Computed values

Calculations on the step in which adsorbed H2O and adsorbed F react to give adsorbed HF and adsorbed OH on Ru(0001) with rev-vdW-DF2 yield a transition-state O–H bond length for the bond being broken of 2.27 angstrom, a H···F distance in the TS geometry (bond making) of 0.95 angstrom, an imaginary frequency of the transition state (magnitude, rigid slab) of 319 1/cm, a net QTAIM charge on the adsorbate in the transition state of -0.58 e and an E_ZPE(TS) − E_ZPE(IS) of -0.07 eV.

With rev-vdW-DF2, we obtain for the reaction HCOOH* + F* → HCOO* + HF* on Mo(110) a transition-state O–H bond length for the bond being broken of 1.21 angstrom, a H···F distance in the TS geometry (bond making) of 1.17 angstrom, an imaginary frequency of the transition state (magnitude, rigid slab) of 403 1/cm, a net QTAIM charge on the adsorbate in the transition state of -1.64 e and an E_ZPE(TS) − E_ZPE(IS) of -0.12 eV.